F on O's site next to interstitial H in alpha-quartz SiO2 (P3221) (charge +1, spin 1/2, about C1 symmetry, nucleus: O with 2 Si at 1.59 to 1.64 Å, 2.34 Å from the atom with the most spin) was studied in DFT-HSE06 (remark: this charge is never the stable one), where its oxygen-17 hyperfine interaction tensor eigenvalue closest to zero equals -0.83 MHz, its principal component of A(¹⁷O) with the second-largest magnitude equals -1.02 MHz, its largest-magnitude principal value of the ¹⁷O hyperfine tensor equals -31.4 MHz and its core correction A_1c to the ¹⁷O Fermi-contact hyperfine coupling equals 8.04 MHz. N on O's site in monoclinic HfO2 (P21/c) (charge 0, spin 1/2, on the O site with 3 Hf at a mean 2.08 Å, about C1 symmetry, nucleus: O with 3 Hf at 2.05 to 2.13 Å, 2.79 Å from the atom with the most spin) was studied in DFT-HSE06 (remark: this charge is never the stable one), where its oxygen-17 hyperfine interaction tensor eigenvalue closest to zero equals -2.18 MHz, its principal component of A(¹⁷O) with the second-largest magnitude equals -2.40 MHz, its largest-magnitude principal value of the ¹⁷O hyperfine tensor equals -15.6 MHz and its core correction A_1c to the ¹⁷O Fermi-contact hyperfine coupling equals 3.53 MHz.